Computed values

[HSE06 on r2SCAN geometries] amorphous In-Zn oxide (In:Zn = 1:2), Zn atom (bonded to 4 O; 3.53 Å from the defect) at two interstitial H from a split H2 (charge 0; as one H on metal and a hydroxyl; the metals nearest to either H are Zn at 1.6 Å, Zn at 2.4 Å, Zn at 2.4 Å, Zn at 2.5 Å and In at 2.6 Å) (remark: such values missed their lab check; a learned potential made the glass): quadrupole coupling C_Q of ⁶⁷Zn = -27.9 MHz
[r2SCAN meta-GGA] zinc-blende BP (F-43m), Y on B's site, charge +2, Y relaxed off the site (remark: rough, as its electronic state depends on the k-points; its structure depends on the supercell's size): displacement of Y from the lattice site = 0.74 Å
[r2SCAN+rVV10//rev-vdW-DF2] the reaction SiH2I2* → SiHI2* + H* on Si-terminated IrSi(011) (axes b < a < c) precovered with 2.5 CH2CHCH2 per nm², 1.57 nm² cell (remark: the same calculation in rev-vdW-DF2 missed its lab check on clean surfaces' barriers): energy of the transition state relative to the gas-phase reactant = -0.18 eV
[r2SCAN meta-GGA] hexagonal Ru (P63/mmc), defect pair formed by two off-centre F-on-Ru substitutionals, 96-site supercell, 2.34 Å apart, on lattice sites 2.65 Å apart, sharing no host neighbours, one F beside 2 Ru, one F beside 3 Ru (remark: this method missed its lab check on indium's pairs in Cu and Ag; may include binding to the vacancy beside F): binding energy (positive if they attract) = 1.421 eV
[DD-PBE0 on HSE06 geometries] diamond cubic Si (Fd-3m), Au on Si's site next to Se on Si's site, charge 0, spin 1/2, about Cs symmetry, nucleus: Se with 3 Si at 2.42 Å and 1 Au at 2.76 Å, part of the defect, 2.76 Å from the atom with the most spin (remark: sensitive to the k-mesh; rough, as it's sensitive to the k-mesh; the isotropic part lacks core polarization): isotropic ⁷⁷Se hyperfine coupling a = -10.7 MHz, axial ⁷⁷Se hyperfine coupling b (A∥ = a + 2b) = 2.14 MHz
[HSE06 ΔSCF on r2SCAN+rVV10 geometries] bare monoclinic ZrO2(-111), surface Zr atom (bonded to 6 O, and to F of the adsorbate; 1.2 Å below the adsorbate-free surface's top heavy atom) beside intact adsorbed CF4, coverage 0.75 per nm² (remark: its lab check passed, but had no case like this; its calibration, in a metal, may not carry over; less sure for a transition metal in a compound): core-level Zr 3d5/2 binding energy (from the vacuum level of the adsorbate-free surface, calibrated to one measured line) = 186.98 eV
[PBE0-D3(BJ) on r2SCAN+rVV10 geometries] Si28B6P4O75 glass (a borophosphosilicate with Si, B and P in the atomic proportions 14:3:2), reaction Si-O + HBr → Si-Br + H-O of one molecule with one Si-O bond, at one 1.62 Å bond picked for a low transition state, with the attacked Si bonded to 4 O, and the leaving O to 2 Si at an angle of 137° to the bond (remark: barely checked against measurements; the glass is a bond-switching model; probably about 0.2 eV too low, to judge by coupled cluster on molecules): transition-state energy (relative to the free gas and the empty glass) = 0.87 eV, activation barrier (from the molecule's lowest state beside the bond) = 1.28 eV
[HISS] missing O atom with added F near the SiO2/Si(001) interface (model 2), 0.8 Å into the Si from interface 1 (remark: one site in one model; not checked against measurements): binding energy (positive if bound) relative to a free F atom (Fermi level at the VBM of Si) = 4.86 eV, binding energy (positive if bound) relative to a free F atom (Fermi level at mid-gap of Si) = 4.16 eV, binding energy (positive if bound) relative to a free F atom (Fermi level at the CBM of Si) = 4.24 eV
[HSE06 on r2SCAN geometries] C1 Si1 (P63mc), substitutional Nb on the Si site at the C core of the basal 90° Shockley partial dislocation, 4H polytype, Burgers vector 1/3⟨1-100⟩, line along ⟨11-20⟩, glide plane (0001), core structure: glide set, with the double-period reconstruction, one defect per 12.3 Å of line (remark: the same calculation in r2SCAN missed its lab check in Si): binding energy to the dislocation (positive if they attract, Fermi level at mid-gap, charge -1 at the core and +1 in the bulk) = 1.14 eV, binding energy to the dislocation (positive if they attract, charge +1) = 0.94 eV, binding energy to the dislocation (positive if they attract, charge -1) = 2.91 eV
[HSE06 hybrid DFT] wurtzite AlN (P63mc), pair made of a S substitutional on N and the Al vacancy, charge 0, spin 1, about Cs symmetry: net spin on all the Al atoms = 0.04 electrons, net spin on all the N atoms = 1.88 electrons, net spin on all the S atoms = 0.09 electrons
[r2SCAN+rVV10] fluorinated m-HfO2(-111) with 18.3 F/nm², reaction Hf(CH3COO)2* + F* + CH3COOH(g) → Hf(CH3COO)3* + HF(g) at a top Hf atom (originally bonded to 6 F; already out on the surface, 6.3 Å from its lattice site), in a rebuilt form of the surface, 1.31 nm² cell (remark: not checked against measurements; includes a rearrangement of the surface; the last uptake includes an O atom's return to its site; the surface has many rebuilt forms, and lower ones may exist; the surface is metastable, as it has a lower form): reaction energy of the ligand's uptake = -0.26 eV
[HSE06 on r2SCAN geometries] amorphous oxide of In and Zn in the atomic ratio 5:1, In atom (bonded to 6 O; 3.89 Å from the defect) at interstitial H (charge -1; as H on metal; nearest metals In at 1.8 Å, In at 2.2 Å, In at 2.8 Å, In at 3.0 Å and In at 3.3 Å) (remark: such values missed their lab check, which had only other elements; a learned potential made the glass; the structure isn't a minimum in HSE06; usually not the lowest form at this charge; the sign means little, as η is near 1): quadrupole coupling C_Q of ¹¹⁵In = -224 MHz